Compound & Symmetry & Theory & Remark & Hill-averaged shear modulus G_H [GPa] & Young's modulus (Voigt–Reuss–Hill average) [GPa] & Isotropic Poisson ratio (VRH) & Empirically estimated Vickers hardness [GPa] & v_L (polycrystal) [km s⁻¹] & Aggregate shear-wave velocity V_S [km s⁻¹] \\
\hline
Si₇C₃ & R3m & MEAM (force field) & doubtful: it relaxed to a cell whose proportions differ from the given one's by over 8% & 77.14 & 192.4 & 0.247 & 11.65 & 9.145 & 5.299 \\